DFT results

RbCsP₂F₈ [C2, #5] was studied in SevenNet-l3i5+D3(BJ) (machine-learned potential), where its shear modulus (Hill average) equals 3.53 GPa, its Young's modulus (Hill average) equals 9.86 GPa, its Poisson's ratio (Hill average) equals 0.397, its longitudinal speed of sound in a polycrystal equals 2.609 km/s, its transverse speed of sound in a polycrystal equals 1.078 km/s and its elastic Debye temperature equals 134.5 K. Cd4Mg2STe5 [P3m1] was studied in HSE06, where its theoretical smallest direct gap equals 1.705 eV. AuNi₄ [C2/m, #12] (cell parameters taken from Pt₄Au) was studied in HSE06, where its magnetic moment equals 0.79 μB per atom. Within HSE06, GaIn₂NSb₂ [P3m1, #156] (ε_biax = +3% in the (112̄0) plane) is found to have a theoretical band gap of 0.00 eV. Within rVV10, AlInTe₃ [Cmc2₁, #36] is found to have a volume of 33.6 Å³ per atom. MoGe2 [P6222] was studied in MS0, where its formation energy equals -0.18 eV per atom. Ca₃SrS₄ [P4/mmm, #123] was studied in PBEsol, where its volume equals 23.6 Å³ per atom. PbZnSr₂S₄ [P2/m, #10] was studied in HSE06, where its theoretical band gap equals 2.31 eV. In₄CuNi [P4/mmm, #123] (3 GPa) was studied in r2SCAN, where its change in volume equals -3.279 %. CdSiN₂ [R3̄m, #166] (cell parameters taken from CdCN₂) was studied in r2SCAN, where its density of states within about 0.2 eV of the Fermi level equals 0.144 states/eV per atom. Within PBEsol, GaAl3N3P [Cm] is found to have a formation energy of -0.79 eV per atom. Within HISS, V₃B₄ [Immm, #71] (uniaxial [100] strain of +1%) is found to have a theoretical band gap of 0.00 eV.